## (101)-oriented alpha-cristobalite SiO₂ with 4.9 Q3 Si-OH surface sites per nm², band of the antisymmetric N-H stretch of NH2 bonded to Hf (one mode per cell) at the reacting site after the step O-HfBr3* + NH3 → O-HfBr2(NH2)* + HBr (earlier: HfBr4 binds at O-H and loses Br as HBr), in-plane cell area of 1.6 nm²
r²SCAN+rVV10 results
remark: not checked against measurements; the product may have lower forms
per-cell infrared absorption intensity for light polarized normal to the surface: 7.8 km/mol

## amorphous InGaZnO₄ surface with 6.9 OH groups per nm², band of the Zr-O stretch of OH bonded to In and Zr (one mode per cell) at the reacting site before the step O-ZrCl3* + H2O → O-ZrCl2(OH)* + HCl (earlier: ZrCl4 binds at O-H and loses Cl as HCl), in-plane cell area of 1.2 nm²
r²SCAN+rVV10 results
remark: not checked against measurements; one small patch, and a learned potential made the glass; other bonds also changed, which the equation doesn't show; less sure, as it couples to atoms that were held
per-cell infrared absorption intensity for light polarized normal to the surface: 6.0 km/mol

## clean Si(001)-(2×1) surface, band of the bend of SiH bonded to three Si (2 modes per cell) at the reacting site after the step NH3(g) → NH2* + H* (at the two atoms of one dimer (bare Si and bare Si)), in-plane cell area of 2.4 nm²
r²SCAN+rVV10 results
remark: not checked against measurements; the product may have lower forms
per-cell infrared absorption intensity for light polarized normal to the surface: 0.4 km/mol

## GaAs(110) surface with each top-layer Ga capped by one OH and each top-layer As by one H, band of the Mo-O stretch of O bonded to Ga and Mo (mixed with the Ga-O stretch of O bonded to Ga and Mo; one mode per cell) at the reacting site after the step O-H* + MoO2Cl2 → O-MoO2Cl* + HCl, in-plane cell area of 1.4 nm²
PBEsol results
remark: not checked against measurements; the product may have lower forms; rough, from few k-points
in-plane IR intensity per cell (x + y): 180 km/mol

## β-Si₃N₄(0001) (NH₂: 6.0 nm⁻², NH: 6.0 nm⁻²), band of the N-H stretch of weakly hydrogen-bonded NH2 bonded to Hf and Si (mixed with the antisymmetric N-H stretch of hydrogen-bonded NH2 bonded to Hf and Si; the higher in wavenumber of 2 such; one mode per cell) at the reacting site after the step N-H* + HfI4 → N-HfI3* + HI, in-plane cell area of 1.5 nm²
rev-vdW-DF2 results
remark: not checked against measurements; the product may have lower forms
per-cell infrared absorption intensity for light polarized normal to the surface: 12 km/mol

## clean W(110), band of the symmetric W-F stretch of F bonded to two W (mixed with the W-F stretch of F bonded to Mo and W; one mode per cell) at the reacting site after the step MoF6 → MoF5* + F*, in-plane cell area of 1.1 nm²
PBEsol results
remark: not checked against measurements; the product may have lower forms
per-cell infrared absorption intensity for light polarized normal to the surface: 1.2 km/mol

## clean Ir(111), band of the bend of IrH bonded to 9 Ir (the higher in wavenumber of 2 such; one mode per cell) at the reacting site after the step H2 → H* + H* (H2 dissociates at a bond to H), in-plane cell area of 1.0 nm²
PBEsol results
remark: not checked against measurements; the product may have lower forms
per-cell infrared absorption intensity for light polarized normal to the surface: 0.0 km/mol

## clean Mo(110), band of the rock of CH2 bonded to C and three Mo (one mode per cell) at the reacting site after the step Et* → CH2=CH2* + H* (earlier: Et is adsorbed alone), in-plane cell area of 1.1 nm²
rev-vdW-DF2 results
remark: not checked against measurements; the product may have lower forms
per-cell infrared absorption intensity for light polarized normal to the surface: 0.1 km/mol